DFT results

an extra Ti atom in organosilicate glass (SiCOH) with two methyl groups to three Si (mean over cells' lowest sites) was studied in HSE06 on r²SCAN geometries (remark: not checked against measurements; the glass is a bond-switching model), where its charge-state transition level (2+/+) referenced to the VBM equals 3.43 eV and its charge-state transition level (+/0) referenced to the VBM equals 4.70 eV.
Within r²SCAN with HSE06 band edges, Mo on C's site in Si2CN4 (Aea2) (remark: less sure for a partly filled d or f shell; the host's gap may be too narrow) is found to have a charge-state transition level (2+/+) referenced to the VBM of 1.59 eV, a charge-state transition level (2+/+) under the CBM of 4.18 eV, a charge-state transition level (+/0) referenced to the VBM of 2.71 eV, a charge-state transition level (+/0) under the CBM of 3.06 eV, a charge-state transition level (0/-) referenced to the VBM of 2.99 eV and a charge-state transition level (0/-) under the CBM of 2.78 eV.
Within HSE06 hybrid DFT, a Cr interstitial defect in monoclinic As2Se3 (remark: a lower state may be missing; less sure for a partly filled d or f shell; this method missed its lab check) is found to have a charge-state transition level (2+/+) referenced to the VBM of 1.27 eV, a charge-state transition level (2+/+) under the CBM of 0.77 eV, a charge-state transition level (+/2-) referenced to the VBM of 1.54 eV and a charge-state transition level (+/2-) under the CBM of 0.50 eV.
Within DD-r²SCAN, a vacancy on the Zr sublattice in tetragonal ZrSiO4 (I4_1/amd) (spin state with total moment 1 μB for defect charge +1 and 0 μB for defect charge 0) is found to have a charge-state transition level (+/0) referenced to the VBM of 1.86 eV and a charge-state transition level (+/0) under the CBM of 5.82 eV.
Interstitial Si in MgZn7Se8 (F-43m) (an ordered alloy) was studied in DD-RSH-CAM (remark: a lower state may be missing; a charge may not be stable; this method missed its lab check), where its charge-state transition level (0/-) referenced to the VBM equals 2.94 eV, its charge-state transition level (0/-) under the CBM equals 0.27 eV, its charge-state transition level (-/2-) referenced to the VBM equals 2.98 eV and its charge-state transition level (-/2-) under the CBM equals 0.22 eV.
Within HSE06 hybrid DFT, a Cu-for-Al substitution in cubic gallium aluminum arsenide (Ga7AlAs8) (F-43m) (alloy with an ordered atomic arrangement) (remark: spin-orbit coupling matters here, and is left out; may be too deep; less sure for a partly filled d or f shell; this method missed its lab check) is found to have a charge-state transition level (0/-) referenced to the VBM of 0.19 eV, a charge-state transition level (0/-) under the CBM of 1.30 eV, a charge-state transition level (-/2-) referenced to the VBM of 0.68 eV and a charge-state transition level (-/2-) under the CBM of 0.80 eV.
Sb_Bi in free-standing monolayer BiOCl was studied in HSE06 hybrid DFT (remark: the defect holds the carrier little better than the perfect sheet does; such values missed their lab check), where its charge-state transition level (0/2-) referenced to the VBM equals 4.09 eV, its charge-state transition level (0/2-) under the CBM equals -0.32 eV and its defect level ε(0/-2) with respect to the vacuum level equals -4.09 eV.
Er on Ta's site in Aurivillius-phase SrBi2Ta2O9 (Cmc21) was studied in r²SCAN with HSE06 band edges (remark: the host's gap is unsure; the carriers probably lie mostly on the host's atoms; 4f levels left out), where its charge-state transition level (0/2-) referenced to the VBM equals 1.04 eV and its charge-state transition level (0/2-) under the CBM equals 2.72 eV.